Q: What does PET-OMat-S (machine-learned potential) give for neutral $\mathrm{Ti_{i}}$ in TiSiC$_2$ [R3m] (supercell size: 28 atoms, reference: pure elements)?
A: The energy of formation is 1.16 eV.

Q: What does PBEsol give for $\mathrm{Te_{Sb}}$ (next to 1 Al and 3 B) in AlBSb$_2$ [P3m1] (substituted fraction x = 1/18)?
A: The D(E) averaged from about 0.4 eV below to about 0.4 eV above E$_F$ is 0.173 states/eV per atom.

Task: estimate the rev-vdW-DF2 result for neutral $\mathrm{V_{Y}}$ in MgAgY [P31m] (supercell size: 27 atoms, reference: pure elements) (remark: doubtful: it includes the strain energy of another functional's geometry).
Answer: energy of formation 0.43 eV

Q: What does PBEsol give for GaAl$_2$B$_3$N$_6$ [Cm]?
A: The empirically estimated Vickers hardness is 21.27 GPa, the longitudinal sound speed in the polycrystalline material is 10.47 km/s, the polycrystalline transverse sound velocity is 5.934 km/s and the Debye temperature from elastic constants is 969.9 K.

Task: estimate the PBE result for a (100) slab of hafnium silicon telluride [P4/nmm] (3.7 Å thick film).
Answer: WF 4.37 eV

Q: What does PBEsol give for neutral $\mathrm{V_{Cs}}$ in CsSeO$_4$ [I4$_1$/amd] (24-atom host supercell)?
A: The mean outward relaxation of the nearest neighbours around the defect is 0.091 angstrom and the max. displacement of host atoms is 0.411 angstrom.

Task: estimate the PBE result for the (11-20) surface of Ca2NI [R-3m] (3.8 Å film).
Answer: calculated minimum direct energy gap 1.374 eV

Q: What does LDA give for the (110) surface of LiCd [Fd-3m] (9.2 Å film)?
A: The WF is 4.16 eV.

Task: estimate the SevenNet-l3i5+D3(BJ) (machine-learned potential) result for a sheet of Sb3InGa2Se6Te3.
Answer: E$_{form}$ -0.26 eV/atom

Task: estimate the LDA result for a (110) slab of rock-salt calcium telluride (4.5 Å thick film).
Answer: specific surface energy 0.65 J/m^2

Q: What does r2SCAN give for neutral $\mathrm{Sn_{Si}}$ (site 1 of 2) in SnGeSi$_2$O$_8$ [Cmm2] (supercell size: 24 atoms, reference: pure elements) (remark: doubtful: it includes the strain energy of another functional's geometry)?
A: The energy of formation is 4.03 eV.

Q: What does PBEsol give for neutral $\mathrm{V_{O}}$ (site 1 of 2) in strontium titanate [P4/mmm] (+1.5% biaxial strain in the (001) plane, 30-atom supercell)?
A: The mean outward relaxation of the nearest neighbours around the defect is 0.076 angstrom and the max. displacement of host atoms is 0.176 angstrom.

Task: estimate the LDA result for a sheet of molysite (FeCl3) [R-3] (2 layers) (remark: not the ground state).
Answer: ionization potential (IP) 7.28 eV

Task: estimate the r2SCAN result for neutral $\mathrm{V_{Zn}}$ in ordered Mg$_{0.5}$Zn$_{0.5}$O [Cmmm] (supercell size: 32 atoms, reference: pure elements) (remark: doubtful: it includes the strain energy of another functional's geometry).
Answer: energy of formation 6.50 eV

Q: What does SevenNet-0 (machine-learned potential) give for a (110) slab of theta-alumina [C2/m] (5.7 Å thick film)?
A: The specific surface energy is 1.38 J/m^2.
As measured, Al2O3 (phase not stated) has a mean surface energy of 0.905 J/m² (face).

Q: What does PBE give for GaMnGe [P4/nmm]?
A: The lattice parameter a is 3.943 angstrom, the unit cell dimension c is 5.873 angstrom, the mass per unit volume is 7.176 g cm⁻³, the mean NN distance is 2.530 angstrom and the minimum interatomic distance is 2.519 angstrom.
Experiment gives GaMnGe (P4/nmm) a = 3.963, c = 5.895 Å (Cu2Sb type).